Simulation summary

CsMnP4O12 [P21, no. 4] by r2SCAN+U -> μ_0M_s 0.18 T
KSrCrBr6 [P-31c] by r2SCAN+U+rVV10 -> μ_0M_s 0.12 T
cerium iridium germanide CeIr2Ge2 [P4/nmm, no. 129] by r2SCAN meta-GGA -> μ_0M_s 0.10 T, spin polarization of the density of states at the Fermi level 35 %
intermetallic Sr8AgZn2 [Cm, no. 8] by r2SCAN meta-GGA -> μ_0M_s 0.007 T, spin polarization of the density of states at the Fermi level 20 %
lithium chromium uranium sulfide Li2CrUS4 [P2/m, no. 10] by r2SCAN meta-GGA -> μ_0M_s 0.47 T, spin polarization of the density of states at the Fermi level 100 %
Cs2FeCr(CN)6 [Fm-3m, no. 225] by r2SCAN meta-GGA -> μ_0M_s 0.090 T
cerium iron germanide CeFeGe3 [I4mm, no. 107] by r2SCAN meta-GGA -> μ_0M_s 0.013 T, spin polarization of the density of states at the Fermi level -34 %
intermetallic HfWFe4 [F-43m, no. 216] by r2SCAN meta-GGA -> μ_0M_s 1.30 T, spin polarization of the density of states at the Fermi level 44 %